| Formula | System | Functional | Remark | Core-level Hf 4f7/2 binding energy (from the vacuum level of the adsorbate-free surface, calibrated to one measured line) [eV] |
|---|---|---|---|---|
| AlN(10-10) (clean surface) | Hf atom (bonded to 4 N, and to 2 N of the surface) of intact adsorbed Hf(NMe2)4, surface concentration Γ = 0.59 nm⁻² | HSE06 ΔSCF on r2SCAN+rVV10 geometries | its lab check passed, but had no case like this; partly dissociated, with a bond stretched by over 18%; its calibration, in a metal, may not carry over; less sure for a transition metal in a compound | 21.50 |